First-principles data

(010) Pd3Ag4 surface (No. 71), 5.9-Å-thick slab
functional: DFT-HSE06
work function: 4.5 eV

NbPd5Zn (P4/mmm), neutral Zn vacancy, 28-atom cell, from the pure elements
functional: DFT-r2SCAN
formation energy: 2.5 eV

InGaAl4P6 (No. 1)
functional: DFT-PBEsol
formation energy: -0.5 eV/atom

Ba3As2O8 (No. 166), substitutional hydrogen impurity at the oxygen site (H_O) (2-fold site), 1 of 16 replaced
functional: DFT (LDA)
remark: doubtful: differences from other cells or methods may come from unequal k-meshes, smearings or other settings
largest spin moment on one atom: 0.347 μB

Ge3Si11C2 (No. 1), neutral silicon vacancy (V_Si) (site 9 of 11), 32-atom host supercell
functional: DFT-HSE06
density of states within about 0.4 eV of the Fermi level: 0.107 states/eV per atom

Fe8Ni (No. 139)
functional: PET-OMat-S (machine-learned potential)
lowest optical phonon at the zone centre (negative if imaginary): 124.9 cm⁻¹

platinum sesquisulfide (No. 166), neutral sulfur vacancy (V_S) (site 1 of 3), sulfur-rich, 30 atoms/cell
functional: PET-MAD-S 1.6 (machine-learned potential)
remark: doubtful: it includes the strain energy of another functional's geometry
formation energy: 2.1 eV

TiNiCu2 (No. 129)
functional: TM
density of states within about 0.2 eV of the Fermi level: 0.473 states/eV per atom

La3Rh2Ga3 (P-62m)
functional: DFT-PBEsol
bulk modulus: 63 GPa

Au7Cd3 (No. 12)
functional: N12
formation energy: -0.1 eV/atom

Hf2Ir2CoNiAl2 (No. 115)
functional: DFT-PBEsol
magnetic moment: 0.1 μB/atom

Zr2VAl3 (No. 166)
functional: DFT (LDA)
density of states within about 0.4 eV of the Fermi level: 0.893 states/eV per atom